Within r2SCAN ΔSCF on r2SCAN+rVV10 geometries, a surface Zr atom (bonded to 6 O, and to I of the adsorbate; 1.8 Å below the adsorbate-free surface's top heavy atom; one of 2 alike) beside reacted SiH2I2 (split into SiH2 (on O and Zr), I (on Zr) and I (with no bond to the surface)) on OH-terminated m-ZrO₂(1̄11) (4.5 bridging OH nm⁻²) (adsorbed at an areal density of 0.75/nm²) (remark: its lab check passed, but had no case like this; its calibration, in a metal, may not carry over; other products may be lower; less sure for a transition metal in a compound) is found to have a Zr 3d5/2 core-level binding energy (CLBE, from the surface's pre-adsorption vacuum level, aligned to one measured peak) of 186.27 eV.